| Crystal | Case | Method | Remark | log10 of the forward rate coefficient in s⁻¹ at 200 °C | log10 of the forward rate coefficient in s⁻¹ at 300 °C | log10 of the forward rate coefficient in s⁻¹ at 400 °C |
|---|---|---|---|---|---|---|
| TaF<sub>5</sub>* → TaF<sub>4</sub>* + F* on Ta-precovered, Al-terminated Al<sub>3</sub>Ta(110) (17.9 Ta/nm²) | in-plane cell area 1.4 nm² | harmonic transition-state theory on r2SCAN+rVV10//rev-vdW-DF2 | the same calculation in rev-vdW-DF2 missed its lab check on clean surfaces' barriers; an adsorbed state may be short-lived; it may split as it lands; may be too fast, as any rise to the separated fragments isn't counted | 10.2 | 10.6 | 10.9 |